First-principles data

δ-tungsten mononitride (space group #187), +1.2% [1-100] uniaxial strain | AM05 | electronic density of states near the Fermi level (within about 0.2 eV): 0.526 states/eV per atom | avg. Fermi velocity vF: 6.933 10⁵ m/s
Ti2CN (space group R-3m), +3% biaxial strain in the (0001) plane, other dimensions held | PBEsol | electronic density of states near the Fermi level (within about 0.2 eV): 0.339 states/eV per atom | avg. Fermi velocity vF: 5.783 10⁵ m/s | E_strain: 34.89 meV per atom | average in-plane stress (tensile positive): 18.48 GPa
Ge2SiSn (space group #160) | PBEsol (remark: doubtful) | electronic density of states near the Fermi level (within about 0.2 eV): 0.056 states/eV per atom
Ag2I3 (space group #167), P = 4 GPa | PBE+D3(BJ) | electronic density of states near the Fermi level (within about 0.2 eV): 0.959 states/eV per atom
NbO6Sr2Zr (space group #123) | r²SCAN | electronic density of states near the Fermi level (within about 0.2 eV): 0.214 states/eV per atom
FeIr2Ni (space group #187) | revPBE | electronic density of states near the Fermi level (within about 0.2 eV): 1.059 states/eV per atom | avg. Fermi velocity vF: 3.272 10⁵ m/s | spin polarisation of the electronic states near the Fermi level: 36.32 % | highest spin moment of any atom: 1.924 μ_B
Al2Mo (space group Fm-3m), on the lattice of Al2Cu | PBEsol | electronic density of states near the Fermi level (within about 0.2 eV): 1.092 states/eV per atom | avg. Fermi velocity vF: 3.586 10⁵ m/s | spin polarisation of the electronic states near the Fermi level: -9.38 %
AsBiGaIn (space group #25), in the InGaAsSb lattice | r²SCAN (remark: doubtful) | electronic density of states near the Fermi level (within about 0.2 eV): 0.031 states/eV per atom